First-principles data

Within DFT-r2SCAN, Rh<sub>i</sub> migration in Hf (P6<sub>3</sub>/mmc) is found to have a magnetic moment of Rh in the lowest-energy state of 0 μB, a relaxation volume in the lowest-energy state of 21.6 Å^3 and a shortest Rh–Hf interatomic distance in the most stable configuration of 2.45 Å.
Within r2SCAN molecular dynamics, one impact of a neutral 25 eV Ar atom on monoclinic-phase HfO<sub>2</sub>(-111) without adsorbates (normal incidence, aimed 0.1 Å from the highest Hf atom, on a line passing 1.69 Å from O at the top and 0.10 Å from Hf 0.9 Å below the top, slab at 0 K, depth measured below the host's highest atom, negative above it) (remark: the total energy wasn't well conserved; one trajectory, not a mean) is found to have an instantaneous slab kinetic energy (t = 528 fs) of 4.28 eV.
Within r2SCAN+rVV10//rev-vdW-DF2, bond scission in adsorbed CH<sub>3</sub>C(CH<sub>3</sub>)N yielding CH<sub>3</sub>C(CH<sub>2</sub>)N* + H* on the Ni/Si termination of NiSi(010) (Miller indices for b < a < c) (remark: not checked against measurements) is found to have a reaction energy at infinite separation of the adsorbed species of -0.32 eV.
the reaction 2 Ru(Me-amd)2(CO)2(g) + 3 SiH4(g) → Ru2Si3(s) + 4 CH3NCCH2(g) + 4 HCN(g) + 4 CO(g) + 12 H2(g) (Me-amd: N,N'-dimethylacetamidinate) was studied in rev-vdW-DF2 (remark: this method missed its lab check, putting depositions too far uphill), where its ΔE<sub>elec</sub> of reaction equals 14.38 eV, its Gibbs reaction energy at 200 °C, all gases at 1 bar each equals -0.49 eV, its Gibbs reaction energy at 300 °C, all gases at 1 bar each equals -3.09 eV and its Gibbs reaction energy at 400 °C, all gases at 1 bar each equals -5.72 eV.
Within PBE0-D3(BJ)//ωB97X-D3(BJ), a ligand-exchange intermediate for MoO<sub>2</sub>I<sub>2</sub>(g) + BCl<sub>3</sub>(g) → MoO<sub>2</sub>ClI(g) + BCl<sub>2</sub>I(g) (total spin 0, having both the existing and the new bonds) (remark: not checked against measurements) is found to have a relative enthalpy ΔH at 298 K (isolated reactants taken as zero) of 37.1 kJ mol⁻¹.
Within DFT-HSE06, the (F<sub>O</sub> + Cl<sub>O</sub>) complex in monoclinic ZrO<sub>2</sub> (charge -1, spin 1/2, on the O site with 3 Zr at a mean 2.09 Å and the O site with 3 Zr at a mean 2.09 Å, about C1 symmetry, nucleus: Zr with 6 O at 2.09 to 2.37 Å and 1 Cl at 2.49 Å, with the most spin) (remark: this charge is never the stable one) is found to have a local spin population from Voronoi analysis of 0.330 electrons, a N<sub>s</sub>↑ − N<sub>s</sub>↓ in the atom's PAW sphere of 0.027 electrons, a l = 1 component of the spin population in the atom's PAW sphere of 0.001 electrons and a d-orbital spin population in the atom's PAW sphere of 0.241 electrons.
Within DFT-HSE06, the (H<sub>i</sub> + La<sub>Hf</sub>) complex in ordered Hf<sub>0.5</sub>Zr<sub>0.5</sub>O<sub>2</sub> (Pc) (polar orthorhombic phase, Hf and Zr in alternate (001) planes, charge +1, spin 1/2, about C1 symmetry, nucleus: O with 1 O at 2.07 Å, 2 Hf at 2.20 to 2.25 Å and 2 Zr at 2.20 to 2.35 Å, 2.07 Å from the atom with the most spin) (remark: a lower, rearranged state exists) is found to have an isotropic ¹⁷O HFCC of -72.0 MHz, a ¹⁷O anisotropic HFCC A<sub>aniso</sub> (A∥ = A<sub>iso</sub> + 2A_aniso) of -66.7 MHz, a quadrupolar coupling constant χ of oxygen-17 of -6.44 MHz, an asymmetry parameter η of 0.24, a local spin population from Voronoi analysis of 0.407 electrons and a N<sub>s</sub>↑ − N<sub>s</sub>↓ in the atom's PAW sphere of 0.011 electrons.
the aqueous oxidation of the Si-C bond of Si(OH)2F-CH2SiH3 (a cluster model of SiC or SiCO) by H2SO5 (3 further explicit waters, etchant at 1 mol/L, its parts already together, multistep oxidation) was studied in LC-ωPBE-D3(BJ)/SMD//B3LYP-D4 (remark: this method missed its lab check), where its activation free energy at 25 °C (largest rise from the reactants or any earlier minimum) equals 158.1 kJ mol⁻¹ and its log10 of the per-bond transition state theory rate in s⁻¹ at 25 °C with 1 M preformed etchant complex equals -14.9.
Mg_i in amorphous Ru<sub>50</sub>Zr<sub>50</sub> (starting positions at the largest voids, after relaxation, mean over sites) was studied in DFT-r2SCAN (remark: this method missed its lab check; a learned potential made the glass; some hops end in hardly any well; single hops understate the barrier to diffusion), where its smallest single-jump activation barrier equals 1.24 eV.
Within ωB97X-D3(BJ), ZnH(C<sub>2</sub>H<sub>5</sub>) + SiH<sub>4</sub> → ZnH<sub>2</sub> + SiH<sub>3</sub>CH<sub>2</sub>CH<sub>3</sub> (gas-phase ligand exchange) is found to have a Zn–C interatomic distance for the bond that reacts in the first reactant of 1.95 Å, a Zn-C Mayer BO (reacting bond, reactant 1) of 0.98, a Hirshfeld atomic charge on zinc in reactant 1 of 0.41 e, a bond distance d(Si–H) (reactant 2, reacting bond) of 1.48 Å, a Mayer bond order of the reacting Si-H bond in the second reactant of 0.96 and a Hirshfeld charge on Si in the second reactant of 0.29 e.
Hf<sub>0.5</sub>Zr<sub>0.5</sub>O<sub>2</sub> (polar orthorhombic, No. 29) doped with Sc on 3.12% of cation sites and H on 1.56% of anion sites (zero pressure, one Zr<sub>16</sub>Hf<sub>15</sub>ScO<sub>63</sub>H SQS) was studied in DFT-r2SCAN, where its mean static relative permittivity at constant strain equals 23.5, its static k value along the long a-axis at fixed strain equals 20.4, its κ along b (static, fixed strain) equals 25.2 and its clamped static relative permittivity along the polar axis c equals 24.8.
Within r2SCAN+rVV10, the etch step F2(g) → F (on a further Si) + F (on the site's neighbour Si), with none of the surface's bonds parted (the first reaction of F2 near the Si-Si back bond of (*Si)2(*SiH)SiH; doped with P; P in place of a subsurface Si, two bonds from the site) on (2×1)-reconstructed Si(100) surface with each dimer atom capped by a single H (in-plane cell area of 1.18 nm²) (remark: a state is metallic, and so sensitive to the k-mesh; for very heavy doping, and the dopant's effect is uncertain by about 0.1 eV) is found to have a ZPE(product) − ZPE(separated reactants) of 0.02 eV.
the reaction Mo((CH3)3CN)2Cl2* → Mo((CH3)3CN)Cl2* + (CH3)3CN* on Mo(110) precovered with 2.3 (CH3)3CN per nm² (A = 1.75 nm²) was studied in r2SCAN+rVV10//rev-vdW-DF2 (remark: the same calculation in rev-vdW-DF2 missed its lab check on clean surfaces' barriers; the barrier may be too high, as the path starts above the reactants' lowest state), where its apparent activation energy relative to the gas-phase reactant equals -2.59 eV and its E<sub>TS</sub>(covered) − E<sub>TS</sub>(clean), both relative to the gas phase equals 3.06 eV.
Within r2SCAN molecular dynamics, the recoil ejection of GeH from the surface of Si<sub>0.5</sub>Ge<sub>0.5</sub>(100) with Si–Ge dimers carrying OH on the Si and H on the Ge, the Si end alternating from side to side along the row (outward-normal kick to GeH (3× Ge-Si surface bonds, Ge at −2.14 Å relative to the highest atom), 1.22 nm² cell area, 0 K, one trajectory, 8.597 eV recoil, fragment comprising the kicked atoms and ligands that remained bound to them, less any that dissociated) is found to have a maximum restoring force on the departing fragment of 4.36 eV/Å and a Δz of the departing fragment at the maximum restoring force of 1.10 Å.
Within LAK on r2SCAN geometries, an O atom (neighbours Zn at 2.08 Å (which has 4 O), In at 2.11 Å (4 O), In at 2.11 Å (5 O), In at 2.35 Å (6 O); 1.98 Å from the defect) at an O vacancy (charge +2; the missing O was bonded to 2 In and 2 Zn; nearest metals Zn at 2.1 Å, In at 2.3 Å, In at 2.3 Å, Zn at 2.4 Å and Zn at 3.5 Å) in amorphous 2:1:3 indium-gallium-zinc oxide (remark: such values missed their lab check; a learned potential made the glass) is found to have a ¹⁷O quadrupolar coupling constant C_Q of 2.09 MHz and an electric field gradient asymmetry parameter of 0.87.
The (O<sub>i</sub> + Si<sub>C</sub>) complex in 4H-SiC (4H polytype, charge +1, spin 1/2, on the quasi-cubic site of C, about C1 symmetry, nucleus: C with 4 Si at 1.86 to 1.90 Å, 3.08 Å from the atom with the most spin, mean of 2 alike) was studied in PBEsol on HSE06 geometries (remark: this charge is never the stable one), where its isotropic ¹³C hyperfine coupling constant equals 11.7 MHz, its dipolar part of the ¹³C hyperfine interaction, (A∥ − A<sub>iso</sub>)/2 equals 3.00 MHz and its local spin population from Voronoi analysis equals 0.030 electrons.
N on O's site next to a vacancy of O in α-SnO (P4/nmm) (charge -1, atom: N with 4 Sn at 2.15 to 2.20 Å and 3 O at 2.77 to 2.78 Å, part of the defect) was studied in r2SCAN ΔSCF (remark: such values missed their lab check), where its N 1s BE shift referenced to the nitrogen-on-oxygen defect with charge -1 equals 0.12 eV, its N 1s initial-state CLS vs. N_O (q = -1) equals 0.24 eV and its final-state component of the N 1s CLS (vs. N_O with q = -1) equals -0.12 eV.
An O atom (bonded to 2 In and 2 Zn; 3.10 Å from the defect) at interstitial H (charge +1; as a hydroxyl; nearest metals Zn at 2.5 Å, Zn at 2.6 Å, Zn at 2.6 Å, Zn at 2.7 Å and Zn at 2.9 Å) in amorphous In-Zn oxide (In:Zn = 1:2) was studied in LAK on r2SCAN geometries (remark: such values missed their lab check; a learned potential made the glass), where its ¹⁷O quadrupolar coupling constant C_Q equals 1.44 MHz.
the protonolysis reaction ScBr<sub>3</sub> + (CH<sub>3</sub>)<sub>3</sub>CNH<sub>2</sub> → Sc((CH<sub>3</sub>)<sub>3</sub>CNH)Br<sub>2</sub> + HBr in the gas phase was studied in collision-limit rate theory on ωB97M-V//ωB97X-D3(BJ) (remark: this method missed its lab check on rates; no saddle was found, and the real rate may be far lower; the pair may be trapped as a complex), where its base-10 logarithm of an upper limit to the limiting high-pressure rate constant k<sub>∞</sub> in cm³ molecule⁻¹ s⁻¹ at 100 °C equals -21.9, its base-10 logarithm of an upper limit to the limiting high-pressure rate constant k<sub>∞</sub> in cm³ molecule⁻¹ s⁻¹ at 200 °C equals -19.5, its base-10 logarithm of an upper limit to the limiting high-pressure rate constant k<sub>∞</sub> in cm³ molecule⁻¹ s⁻¹ at 300 °C equals -18.0 and its base-10 logarithm of an upper limit to the limiting high-pressure rate constant k<sub>∞</sub> in cm³ molecule⁻¹ s⁻¹ at 400 °C equals -16.9.
Sn replacing Ni at the coincidence interface of NiAl(110) with O-terminated α-quartz SiO<sub>2</sub>(0001) (A = 1.74 nm² per solute, coincidence lattice of 15:8 surface meshes, azimuthal rotation 30°, SiO<sub>2</sub> strained by 2.9% and 0.8%) was studied in DFT-PBEsol (remark: the same calculation in r2SCAN missed its lab check; an idealized interface, with no sites tried inside the SiO2; the partner has distorted; the conductor would break within itself first; the fracture surfaces are metastable; the bare oxygen-rich face may have a lower form), where its Rice-Wang embrittlement energy per solute atom, signed negative for embrittlers and positive for cohesion enhancers, solute ending up on the NiAl fracture surface equals -0.70 eV.
Within DFT-r2SCAN, the F_O defect in a-In-Ga-Zn-O with a cation ratio of In:Ga:Zn = 2:1:2 (at an O site with original Zn–O bonds of 2.00 and 2.10 Å and In–O bonds of 2.15 and 2.18 Å) (remark: a learned potential made the glass; not checked against measurements; one site in one model; in a larger cell the conduction band may take its electrons; includes a lasting rearrangement of the glass) is found to have a (+1/-1) defect level below the bottom of the conduction band of -1.66 eV.
a germanium dangling bond back-bonded to three germanium atoms near the interface of GeO<sub>2</sub> with Ge(001) (0.9 Å into the Ge from interface 1, total charge 0, reaction: among the atoms of Ge• + NH3, a step that breaks Ge-Ge and N-H and forms Ge-H and Ge-N) was studied in DFT-r2SCAN (remark: one path at one site in one model; may include a change elsewhere in the stack; not checked against measurements), where its energy of the initial state with respect to the neutral dangling bond plus free NH<sub>3</sub> equals -0.50 eV.
Within HSE06 on r2SCAN geometries, a Zn atom (with a share of the trapped electrons; neighbours O at 1.93, 2.00 and 2.12 Å; nearest metal Ga at 2.56 Å; 1.77 Å from the defect) at an O vacancy (charge 0; the missing O was bonded to 1 Ga and 2 Zn; nearest metals Ga at 1.5 Å, Zn at 1.8 Å, Zn at 2.1 Å, Ga at 2.8 Å and Ga at 3.3 Å) in non-crystalline Ga-Zn oxide of metal composition Ga:Zn = 1:1 (remark: such values missed their lab check; a learned potential made the glass) is found to have a C_Q (e²qQ/h) of ⁶⁷Zn of 21.3 MHz and an electric field gradient asymmetry parameter of 0.64.
Within DFT-PBEsol, the band of the antisymmetric deformation of CH3 bonded to N (the lower in wavenumber of 2 such; 2 modes per cell) at the reacting site before the step SiMe3* → SiMe2* + Me* (earlier: SiMe3(NMe2) dissociates at its bond to NMe2) on bare (0001)-oriented Ru (simulation cell of 1.0 nm²) (remark: not checked against measurements) is found to have a surface-normal component of the infrared intensity per cell of 0.0 km/mol.
Within rev-vdW-DF2, NiCl<sub>2</sub> on Si-precovered (13.4 nm⁻²) Ni-terminated δ-Ni<sub>2</sub>Si(100), b<a<c (A = 1.05 nm²) (remark: the surface itself rearranges; it may split as it lands) is found to have a net charge of the adsorbed species by Bader analysis of -1.47 e, an adsorption-induced work function change of 0.11 eV and a top harmonic vibrational frequency of the adsorbed species of 293 1/cm.
An O atom (bonded to 1 In and 2 Ga at 1.80 to 2.18 Å) (the 3rd highest in coupling of 3 such) in non-crystalline In-Ga oxide of metal composition In:Ga = 1:5 (defect-free, melt-quenched sample 4) was studied in LAK on r2SCAN geometries (remark: such values missed their lab check; a learned potential made the glass), where its ¹⁷O quadrupolar coupling constant C_Q equals 4.40 MHz.
Within r2SCAN+rVV10, a surface Ti atom (bonded to 5 O, and to F of the adsorbate; 0.6 Å below the adsorbate-free surface's top heavy atom) beside reacted ClF3 (split into ClF2 (on O) and F (on Ti)) on clean (101) face of TiO<sub>2</sub> in the anatase structure (surface coverage 0.86 nm⁻²) (remark: other products may be lower) is found to have a shortest Ti–O bond length of 1.93 Å, a max. Ti-O bond distance of 2.03 Å and a d(Ti–F_ads) of 1.83 Å.
Within HSE06 ΔSCF on r2SCAN+rVV10 geometries, a C atom (in C4H10AlO; bonded to 3 H and C; one of 2 alike) of reacted AlMe2(OiPr) (split into C4H10AlO (on Ga and N) and CH3 (on Ga)) on clean (10-10)-oriented GaN surface (surface coverage 1.01 nm⁻²) (remark: its lab check passed, but had no case like this; other products may be lower) is found to have a C 1s BE (vs. E<sub>vac</sub> of the adsorbate-free surface, one-point calibration to experiment) of 289.69 eV.
SiMe3Cl adsorbed on GaAs(110), with one OH on each top Ga and one H on each top As (adsorbed without dissociation, 0.74/nm²) was studied in HSE06-D3//r2SCAN+rVV10 (remark: not checked against measurements; the surface is metastable, as it has a lower form; at best metastable, as a reacted form is lower in r2SCAN+rVV10), where its E<sub>ad</sub> (negative values indicate attraction to the surface) equals -0.58 eV.
SiCl3OC(CH3)(CHC(CH3)(O)) adsorbed on Sc/Si-terminated ScSi(010) (axes c < a < b) was studied in optB88-vdW//rev-vdW-DF2 (remark: the same calculation in rev-vdW-DF2 missed its lab check; a lower, chelated state may have been missed), where its adsorption energy, with more negative values meaning stronger binding equals -3.62 eV and its formation energy, gas references CH<sub>4</sub>, H<sub>2</sub>O, SiH<sub>4</sub>, HCl and H<sub>2</sub> equals -1.34 eV.
Within rev-vdW-DF2, SiH<sub>2</sub>I<sub>2</sub>* → SiH<sub>2</sub>I* + I* over Si-terminated TaSi<sub>2</sub>(10-12) in the presence of 7.9 CH<sub>3</sub> per nm² (A = 1.53 nm²) (remark: this method missed its lab check on clean surfaces' barriers; the surface itself rearranges; an adsorbed state may be short-lived; it may split as it lands; the layer has a lower arrangement that the search missed; a lower path, on which other bonds change too, may exist; the barrier may be too low, as DFT didn't follow the whole path) is found to have an activation energy (E<sub>a</sub>) relative to the adsorbed reactant state of 2.01 eV.
Sn at the Mo(001)/TiN(001) coincidence interface (solute on an Mo site 3.0 Å from the interface, one per 0.79 nm², 8:9 cell match, 45° rotation, TiN strain -0.7% and -0.7%) was studied in DFT-r2SCAN (remark: not checked against measurements; an idealized interface, with no sites tried inside the TiN), where its energy change on moving the solute from a substitutional site in bulk Mo to the segregation site equals -0.44 eV.